At the DD-PBE0 on HSE06 geometries level, $\mathrm{Zn_{Si}}$ in Si (charge 0, spin 1, about C3v symmetry, nucleus: Si with 1 Zn at 2.34 Å and 3 Si at 2.34 Å, 2.34 Å from the atom with the most spin) (remark: the ground state is unsure; sensitive to the k-mesh; rough, as it's sensitive to the k-mesh; the isotropic part lacks core polarization) shows a ²⁹Si Fermi contact term of 8.38 MHz and an anisotropic ²⁹Si hyperfine constant b (A∥ = a + 2b) of 0.71 MHz.